| Formula | Space group | System | Theory | Remark | Result | experimental value |
|---|---|---|---|---|---|---|
| GeS2 (germanium disulfide) | P42/nmc | In substituting for Ge, 1 out of 18 | B3LYP | doubtful: the k-mesh, or the interpolation on it, may be too coarse | theoretical widest gap near the Fermi level 1.840 eV | undoped GeS2 (amorphous): optical gap = 3.07 eV |
| Au2F8Mg | P21/c | Ga substituting for Mg, 1 out of 4 | GGA-PBEsol | - | theoretical widest gap near the Fermi level 1.689 eV; theoretical gap between filled and empty levels 0.000 eV | - |
| B2KO6Ta | Pmn21 | neutral B vacancy, supercell size: 40 atoms | HSE | - | theoretical widest gap near the Fermi level 2.871 eV; theoretical gap between filled and empty levels 1.619 eV; net spin moment of the cell 1 μB; largest spin moment on one atom 0.462 μB | - |
| LiNbO3 (lithium niobate) | Pm | - | AM05 | - | theoretical widest gap near the Fermi level 1.741 eV; theoretical gap between filled and empty levels 1.741 eV | LiNbO3 (R3c): band gap = 4.0 eV (approximate value) |
| Hf4TiS10 | P-3m1 | - | HSE06+D3(BJ) | - | theoretical widest gap near the Fermi level 1.248 eV; theoretical gap between filled and empty levels 1.248 eV | - |
| CuO8W2Y | P2/c | - | HISS | - | theoretical widest gap near the Fermi level 3.119 eV; theoretical gap between filled and empty levels 3.119 eV | - |
| Bi4Sb2SeTe8 | P3m1 | neutral Se-on-Te antisite defect (site 6 of 8), supercell size: 45 atoms | HSE06+D3(BJ) | - | theoretical widest gap near the Fermi level 0.650 eV; theoretical gap between filled and empty levels 0.650 eV | - |
| Al3As5In4P2 | P1 | neutral P vacancy (next to 3 Al and 1 In), supercell size: 28 atoms | HSE | doubtful: the run may have ended in a false, metastable or unconverged electronic or spin state | theoretical widest gap near the Fermi level 0.622 eV; theoretical gap between filled and empty levels 0.000 eV; net spin moment of the cell 0.000 μB; largest spin moment on one atom 0.000 μB | - |
| Bi2S2Sb4Te7 | P3m1 | - | HSE06+D3(BJ) | - | theoretical widest gap near the Fermi level 0.427 eV; theoretical gap between filled and empty levels 0.427 eV | - |
| galena (PbS) | Fm-3m | Se substituting for Pb, 1 in 16 | GW (G0W0 from r2SCAN) | doubtful | theoretical widest gap near the Fermi level 0.283 eV; theoretical gap between filled and empty levels 0.283 eV | undoped PbS (Fm-3m): band gap = 0.41 eV (direct) |
| C2O6RbTl | R-3 | neutral interstitial H atom, supercell size: 30 atoms | DD-PBE0 | doubtful | theoretical widest gap near the Fermi level 2.403 eV | - |
| W3MoS5Te3 | Pm | Cl substituting for S (site 4 of 5), 1 in 10 | HSE06+D3(BJ) | doubtful | theoretical widest gap near the Fermi level 0.563 eV; net spin moment of the cell 1 μB; largest spin moment on one atom 0.356 μB | - |